When cubic Zn$_{4}$P$_{6}$N$_{12}$Te (I$\bar{4}$3m) is calculated with r2SCAN, the magnetization M is 0.00 μB/atom.

We ran r2SCAN+rVV10 on monoclinic Ca$_{3}$Y$_{8}$N$_{9}$H$_{2}$ (C2/m) and found that its magnetization M is 0.00 μB/atom.

We ran r2SCAN+rVV10 on tetragonal GaZrTe (P4/nmm) and found that its magnetization M is 0.00 μB/atom.

When BaS2 (C2/c) is calculated with r2SCAN+rVV10, the magnetization M is 0.00 μB/atom.

We ran r2SCAN+rVV10 on monoclinic potassium tetrachloroborate (P2$_{1}$) and found that its magnetization M is 0.00 μB/atom.

We ran PBEsol on orthorhombic Tm$_{2}$MgNi$_{4}$In (Pmm2) (remark: 4f moments left out) and found that its magnetization M is 0.00 μB/atom.

We ran r2SCAN on TiZn (P4/mmm) and found that its magnetization M is 0.00 μB/atom.

When rhombohedral CsTh$_{3}$As$_{4}$ (R$\bar{3}$m) is calculated with r2SCAN, the magnetization M is 0.00 μB/atom.

We ran r2SCAN on tetragonal Au$_{2}$Cd$_{2}$Pb (I4/mmm) and found that its magnetization M is 0.00 μB/atom.

When rhombohedral NaLiAl$_{2}$O$_{4}$ (R$\bar{3}$m) is calculated with r2SCAN, the magnetization M is 0.00 μB/atom.

When hexagonal Mg$_{3}$HfB$_{4}$ (P$\bar{6}$m2) is calculated with PBEsol, the magnetization M is 0.00 μB/atom.

When Sr2Sb2O7 (Imma) is calculated with r2SCAN, the magnetization M is 0.00 μB/atom.